Computed values

According to PBEsol ΔSCF on r2SCAN+rVV10 geometries, a surface Cu atom (bonded to 9 Cu, and to S of the adsorbate; 0.1 Å above the adsorbate-free surface's top heavy atom) beside intact adsorbed BuSH on pristine copper (111) substrate (surface coverage 1.14 nm⁻²) (remark: its lab check passed, but had no case like this) has a core-level Cu 2p3/2 binding energy (from the Fermi level, calibrated to one measured line) of 932.79 eV and a core-level Cu 2p3/2 binding-energy shift (relative to the substrate's own line) of -0.02 eV.